First-principles data

Calculations on an unsupported 6-cation-layer (100) slab cleaved from ferroelectric o-ZrO2 (Pca21) (polarization axis c, +1.5% applied biaxial strain, adsorbate-free) with r2SCAN+rVV10 (remark: not checked against measurements; it may have no barrier to the lower form; only metastable) yield a mean interplanar spacing of cation planes 1 and 2 over both film surfaces, indexed from each surface inwards of 2.641 Å, a mean interplanar spacing of cation planes 2 and 3 over both film surfaces, indexed from each surface inwards of 2.634 Å and a mean interplanar spacing of cation planes 3 and 4 over both film surfaces, indexed from each surface inwards of 2.628 Å.